Computed values

At the r2SCAN meta-GGA level, AgInLa4S8 (F-43m) shows a density ρ of 4.265 g/cm3, an average nearest-neighbor distance ⟨d_NN⟩ of 2.661 Å, an a of 11.72 Å, a La–neighbour distance averaged over the 4 closest atoms of 2.861 Å and an In–neighbour distance averaged over the 4 closest atoms of 2.528 Å.
At the r2SCAN meta-GGA level, NiBa2TeO6 (Fm-3m) (remark: not the ground state; doubtful: two programs disagree under PBEsol) shows an average nearest-neighbor distance ⟨d_NN⟩ of 2.143 Å and an average Ni-site bond length (4 nearest neighbors) of 2.116 Å.
According to DFT (PBEsol), Bi2O2Se (bismuth oxyselenide) (I4/mmm) (+1% uniaxial strain along [001]) has an elastic strain energy of 0.504 meV atom⁻¹ and a stress along the uniaxial loading direction (positive for tension) of 1.059 GPa.
According to DFT (PBEsol), Co2LuBGe (I4mm) (on the lattice of LaCo2BGe) has a 300 K lattice-scattering resistivity in the basal plane of 43.37 micro-ohm cm, a c-axis ρ_e-ph at 300 K of 20.11 micro-ohm cm, an e-ph coupling constant of 0.385 and an electron mean free path at 300 K of 4.522 nm.
At the DFT (PBEsol) level, Al2ZnAgSr (Imm2) shows a density of states within about 0.2 eV of the Fermi energy of 0.493 states/eV per atom, a G_Hill of 27.18 GPa, a modulus of elasticity (Hill average) of 71.01 GPa, an intraband plasma frequency ω_p (isotropic average) of 5.699 eV, a directionally averaged resistivity–mean free path product of 11.77 10⁻¹⁶ Ω m² and a ν_VRH of 0.306.
At the r2SCAN meta-GGA level, Ga4P3Sb (I-42m) shows a calculated minimum vertical band gap of 1.252 eV.
According to DFT (PBEsol), PdSe2F (C2221) (+1% uniaxial strain along [100]) has a mean atomic volume of 18.5 Å3/atom.
At the r2SCAN meta-GGA level, MgRb2Cl4 (I4/mmm) shows a density ρ of 2.767 g/cm3, an average nearest-neighbor distance ⟨d_NN⟩ of 2.726 Å, an a of 4.994 Å, a c of 16.22 Å and an average Mg-site bond length (6 nearest neighbors) of 2.501 Å.
According to EAM (force field), W5Ta2Ti (I4/mmm) has an incompressibility of 243 GPa.
According to HSE06 hybrid DFT, Bi2SrBa3O (Immm) has a ΔE_f of -1.61 eV per atom.
At the HSE06 hybrid DFT level, Ba2LaTaO6 (C2/m) (remark: without LO-TO splitting) shows a highest-frequency Γ mode without LO–TO splitting of 793 1/cm.
According to r2SCAN meta-GGA, Tl2Al2TeSe3 (P3m1) has a lowest Γ-point phonon frequency excluding acoustic modes (imaginary reported as negative) of 30.62 1/cm.